## CuAu-type InGaP₂, +2.4% biaxial strain in the (001) plane, other dimensions held
DFT (PBEsol) results
remark: doubtful
average electronic part of the relative permittivity: 12.53
direction-averaged n(0): 3.540

## Mg₃STe₂ [Imm2, no. 44]
EV93 results
average electronic part of the relative permittivity: 4.745
direction-averaged n(0): 2.178

## CsH [Pm-3m, no. 221]
DFT (PBEsol) results
average electronic part of the relative permittivity: 3.942
direction-averaged n(0): 1.985
signed birefringence (nε − nω): 0.000
experimental value: CsH (Fm-3m): refractive index 1.28 (at 589 nm)

## CaC₂ [P-1, no. 2], started as P-1 (form 2)
DFT (PBEsol) results
average electronic part of the relative permittivity: 4.092
direction-averaged n(0): 2.023
experimental value: CaC2 (I4/mmm): refractive index 1.75

## K3Tl2AuO2Te [P-4m2]
DFT (PBEsol) results
remark: doubtful
average electronic part of the relative permittivity: 6.362
direction-averaged n(0): 2.522

## Li₃GaN₂ [Ia-3, no. 206], -1% biaxial strain in the (110) plane
r²SCAN+D3(BJ) results
average electronic part of the relative permittivity: 4.714
direction-averaged n(0): 2.171

## Be₆CdHgTe₈ [F-43m, no. 216]
DFT (PBEsol) results
remark: doubtful
average electronic part of the relative permittivity: 8.592
direction-averaged n(0): 2.931

## LiBa2O6Br [Fm-3m]
DFT (PBEsol) results
remark: doubtful
average electronic part of the relative permittivity: 4.536
direction-averaged n(0): 2.130

## CaAs₂O₄ [I4/mmm, no. 139]
DFT (PBEsol) results
remark: doubtful
average electronic part of the relative permittivity: 8.704
direction-averaged n(0): 2.950

## HfTi₇N₈O₄ [Imm2, no. 44]
DFT (PBEsol) results
remark: doubtful
average electronic part of the relative permittivity: 8.786
direction-averaged n(0): 2.964

## CdZnSnO₄ [Pmma, no. 51]
DFT (PBEsol) results
remark: doubtful
average electronic part of the relative permittivity: 5.518
direction-averaged n(0): 2.349

## BaCu₂O₂ [I4₁/amd, no. 141]
DFT (PBEsol) results
remark: doubtful
average electronic part of the relative permittivity: 6.197
direction-averaged n(0): 2.490